crystal & symmetry & case & method & remark & result \\
\hline
ScInAl$_{2}$N$_{4}$ & P3m1, trigonal & (11$\bar{2}$0) surface, 5.0 Å thick film & DFT (PBEsol) & - & electron affinity 3.62 eV \\
Cu2In2TeS3 & C2 & - & PET-OMat-S (machine-learned potential) & - & shear modulus (Hill average) 22.87 GPa; Young's modulus (Hill average) 60.56 GPa; highest zone-centre vibration of the computed cell 283.6 cm⁻¹; energy of mixing from CuInS2 and CuInTe2 in the I-42d structure 25.57 meV/atom; Poisson's ratio (Hill average) 0.324; longitudinal speed of sound in a polycrystal 4.167 km/s \\
pyrite-type PdN2 & Pa-3 & - & HSE06 hybrid DFT & - & calculated widest gap near the Fermi level 0.256 eV; calculated gap between filled and empty levels 0.256 eV \\
WZnAl2 & I4/mmm & - & DFT (PBEsol) & - & density of states within about 0.4 eV of the Fermi level 0.104 states/eV per atom \\
NbS$_{2}$F$_{2}$ & P$\bar{1}$, triclinic & neutral native S interstitial, 30-site supercell, all Δμ = 0 relative to the elemental phases & HSE06+D3(BJ) & doubtful: it includes the strain energy of another functional's geometry & formation energy 1.56 eV \\
NaLiZnO$_{2}$ & C2/m, monoclinic & (1 0 0) surface, 21.1 Å thick film & r2SCAN meta-GGA & - & calculated band gap 2.25 eV \\
MgBePo$_{2}$ & P$\bar{4}$m2, tetragonal & - & HSE06 hybrid DFT & - & bulk modulus 40 GPa \\
K$_{4}$BeP$_{2}$ & R$\bar{3}$m, rhombohedral & (11$\bar{2}$0) surface, 8.3 Å thick film & HSEsol & - & ionization potential 2.90 eV \\
InAl$_{5}$ & P4/mmm, tetragonal & (1 1 0) surface, 10.4 Å thick film & DFT (PBEsol) & - & density of states within about 0.2 eV of the Fermi level 0.449 states/eV per atom \\
Ru$_{4}$Rh & P$\bar{3}$m1, trigonal & substitutional Pt impurity at the Ru site (site 1 of 4), with 12.5% platinum & HSE06 hybrid DFT & - & density of states within about 0.4 eV of the Fermi level 0.786 states/eV per atom \\
α-LiNbWO$_{6}$ & - & (1 0 0) surface, 7.0 Å thick film & r2SCAN+rVV10 & - & ionization potential 8.06 eV \\
Fe$_{4}$Co$_{3}$Pd & I4$_{1}$/amd, tetragonal & - & DFT (PBEsol) & - & elastic constant C44 124.0 GPa; largest spin moment on one atom 2.795 μB \\
SiO$_{2}$ & C2, monoclinic & substitutional vanadium impurity at the Si site (site 4 of 4), with 25% vanadium & TM & - & net spin moment of the cell 1 μB; largest spin moment on one atom 0.911 μB \\
Cd$_{2}$SnO$_{4}$ & C2/m, monoclinic & (1 1 0) surface, 12.5 Å thick film & r2SCAN meta-GGA & - & electron affinity 5.29 eV \\
HfZrNb$_{2}$Sn$_{2}$ & I4mm, tetragonal & - & HSE06 hybrid DFT & - & density of states within about 0.2 eV of the Fermi level 0.384 states/eV per atom \\
KAl2NbO6 & C2/c & (001) surface, 11.3 Å film & MACE-MPA-0+D3(BJ) (machine-learned potential) & - & surface energy 1.13 J/m² \\